First-principles data

wurtzite ZnO(10-10) bearing 11.9 F per nm² after fluorination, W atom (in F6W; bonded to 6 F, and to O of the surface) of reacted WF6 (split into F5W (on O and Zn) and F (on Zn)), adsorbate coverage of 0.75 per nm² / r2SCAN+rVV10 (remark: the surface is metastable, as it has a lower form; other products may be lower) / min. W-F bond distance 1.84 Å / max. W-F bond distance 2.45 Å / tungsten–oxygen bond distance to the surface 1.73 Å / height relative to the topmost heavy atom of the surface before adsorption 0.5 Å